DFT results

compound	space group	system	method	remark	result
cubic GaAs	F4̄3m	boron on the gallium site at the undissociated screw dislocation, Burgers vector 1/2⟨110⟩, line along ⟨110⟩, core structure: glide set, reconstructed with a double period, one defect per 16.0 Å of line	r2SCAN	this method missed its lab check in Si	defect–dislocation binding energy at E_F = E_V + 0.14 eV, positive for attraction 0.13 eV; defect–dislocation binding energy at E_F = E_V + 0.79 eV, positive for attraction 0.20 eV
cubic Si	Fd3̄m	interstitial lithium atom at the Frank partial dislocation bounding an extrinsic stacking fault, Burgers vector 1/3⟨111⟩, line along ⟨110⟩, fault plane (111), core structure: 5/7 ring, with every atom fourfold, one defect per 15.4 Å of line	HSE06 on r2SCAN geometries	the same calculation in r2SCAN missed its lab check	binding energy to the dislocation in charge state +1 (positive = attractive) 0.29 eV
SiC	F-43m	Fe on Si's site at the Si core of the Lomer edge dislocation, Burgers vector 1/2⟨110⟩, line along ⟨110⟩, glide plane (001), core structure: 5/7 ring, one defect per 12.3 Å of line	r2SCAN	this method missed its lab check in Si; the crystal between the cell's cores is strongly sheared	defect–dislocation binding energy at E_F = E_V + 0.34 eV, positive for attraction 0.84 eV; defect–dislocation binding energy at E_F = E_V + 1.66 eV, positive for attraction 1.01 eV
AlAs	F-43m	C on As's site at the As core of the 90° Shockley partial, Burgers vector 1/6⟨112⟩, line along ⟨110⟩, glide plane (111), core structure: glide set, with the double-period reconstruction, one defect per 16.1 Å of line	r2SCAN	this method missed its lab check in Si; includes the potential of a charged line, which depends on the cell	binding energy to the dislocation in charge state -1 (positive = attractive) 0.98 eV
cubic W	Im3̄m	Ag replacing W at a ⟨100⟩ dislocation of edge character, Burgers vector ⟨100⟩, line along ⟨011⟩, glide plane (011), one defect per 8.9 Å of line	PBEsol	the same calculation in r2SCAN missed its lab check	segregation energy to the dislocation, sign chosen so that positive means attraction 1.67 eV
hexagonal ZnO	P6₃mc	sodium on the zinc sublattice at a threading edge dislocation with b = 1/3⟨11-20⟩, Burgers vector 1/3⟨11-20⟩, line along [0001], glide plane (1-100), core structure: 8 ring, one defect per 10.4 Å of line	dielectric-dependent r2SCAN hybrid on r2SCAN geometries	the same calculation in r2SCAN missed its lab check in Si	binding energy to the dislocation in charge state -1 (positive = attractive) 0.99 eV
cubic AlP	F4̄3m	Cd_Al at the P core of the 30° Shockley partial dislocation, Burgers vector 1/6⟨112⟩, line along ⟨110⟩, glide plane (111), core structure: glide set, with its core atoms paired along the line, one defect per 15.5 Å of line	r2SCAN	this method missed its lab check in Si; includes the potential of a charged line, which depends on the cell	defect–dislocation binding energy at E_F = E_V + 1.04 eV, positive for attraction 0.63 eV; defect–dislocation binding energy at E_F = E_V + 1.38 eV, positive for attraction 0.63 eV
cubic Ge	Fd3̄m	carbon interstitial at the 90° Shockley partial, Burgers vector 1/6⟨112⟩, line along ⟨110⟩, glide plane (111), core structure: glide set, with the double-period reconstruction, one defect per 16.1 Å of line	HSE06 on r2SCAN geometries	the same calculation in r2SCAN missed its lab check in Si; the core shifts or is rebuilt, so it depends on the defects' spacing; an electronic state is unsure	defect–dislocation binding energy at E_F = E_V + 0.04 eV, positive for attraction 1.72 eV; defect–dislocation binding energy at E_F = E_V + 0.61 eV, positive for attraction 2.01 eV
cubic InP	F4̄3m	Be_i at the In-terminated core of the 90° Shockley partial, Burgers vector 1/6⟨112⟩, line along ⟨110⟩, glide plane (111), core structure: glide set, with the double-period reconstruction, one defect per 16.7 Å of line	r2SCAN	this method missed its lab check in Si; the clean core has a lower form, which was corrected for; the core shifts or is rebuilt, so it depends on the defects' spacing; includes the potential of a charged line, which depends on the cell	defect–dislocation binding energy at E_F = E_V + 0.54 eV, positive for attraction 1.50 eV; defect–dislocation binding energy at E_F = E_V + 1.03 eV, positive for attraction 1.50 eV
cubic GaP	F4̄3m	Mg substituting for Ga at the Ga core of a 30° Shockley partial, Burgers vector 1/6⟨112⟩, line along ⟨110⟩, glide plane (111), core structure: glide set, with its core atoms paired along the line, one defect per 15.4 Å of line	r2SCAN	this method missed its lab check in Si; includes the potential of a charged line, which depends on the cell	binding energy to the dislocation in charge state -1 (positive = attractive) 0.24 eV
cubic BAs	F4̄3m	C substituting for As at the As core of a 30° Shockley partial, Burgers vector 1/6⟨112⟩, line along ⟨110⟩, glide plane (111), core structure: glide set, with its core atoms paired along the line, one defect per 13.5 Å of line	r2SCAN	this method missed its lab check in Si; includes the potential of a charged line, which depends on the cell	defect–dislocation binding energy at E_F = E_V + 0.11 eV, positive for attraction 0.85 eV; defect–dislocation binding energy at E_F = E_V + 0.7 eV, positive for attraction 0.85 eV
cubic C	Fd3̄m	substitutional Ge on the C site at the 30° Shockley partial dislocation, Burgers vector 1/6⟨112⟩, line along ⟨110⟩, glide plane (111), core structure: glide set, with its core atoms paired along the line, one defect per 10.1 Å of line	r2SCAN	this method missed its lab check in Si	defect–dislocation binding energy at E_F = E_V + 0.07 eV, positive for attraction 2.10 eV; defect–dislocation binding energy at E_F = E_V + 4.16 eV, positive for attraction 3.19 eV